Calculated properties

Within r2SCAN meta-GGA, NaBN2H6 (P21/c) is found to have an elastic stiffness constant C46 of -5.8 GPa.

Within r2SCAN meta-GGA, monoclinic La3Ni2Zn2 (#12) is found to have an elastic stiffness constant C11 of 74.6 GPa, an elastic stiffness constant C12 of 45.4 GPa, an elastic stiffness constant C13 of 40.3 GPa, an elastic stiffness constant C22 of 62.6 GPa, an elastic stiffness constant C23 of 46.8 GPa and an elastic stiffness constant C33 of 82.2 GPa.